DFT results

With hybrid DFT (HSE06), we obtain for aluminum niobate (space group No. 216) a CBM effective mass of 0.69 mₑ.
With DFT (r2SCAN), we obtain for La4Ga4O4Se3S5 (space group Pm) a CBM effective mass of 0.85 mₑ.
With hybrid DFT (HSE06), we obtain for Mg5S3SeTe (space group No. 160) a CBM effective mass of 0.25 mₑ.
With HISS+SOC, we obtain for In3Al4As7 (space group No. 160) a CBM effective mass of 0.10 mₑ.
Calculations on YInO2S (space group No. 99) with LMBJ yield a CBM effective mass of 0.35 mₑ.
With DFT (r2SCAN), we obtain for Si3Ge3N8 (space group Cc) a CBM effective mass of 0.38 mₑ.
With DFT (r2SCAN), we obtain for Na2PdS2 (space group No. 36) a CBM effective mass of 0.70 mₑ.
With DFT (r2SCAN), we obtain for ZnAsInS4 (space group No. 74) (remark: doubtful) a CBM effective mass of 0.27 mₑ.